First-principles data

Calculations on orthorhombic ordered Hf0.5Zr0.5Pd in No. 26 with DFT (r2SCAN) yield an electrons per atom (filled shells, Hf 5d) of 2.9, a band centre from the Fermi level (filled shells, Hf 5d) of -2.49 eV, an electrons per atom (filled shells, Zr 4d) of 2.9, a band centre from the Fermi level (filled shells, Zr 4d) of -2.39 eV, an electrons per atom (filled shells, Pd 4d) of 9.1 and a band centre from the Fermi level (filled shells, Pd 4d) of -4.14 eV.
Calculations on trigonal Cu2LaBaSi2 in No. 164 with DFT (r2SCAN) yield a reflectance (450 nm) of 31 %, a reflectance (550 nm) of 35 %, a reflectance (633 nm) of 54 % and a reflectance (650 nm) of 56 %.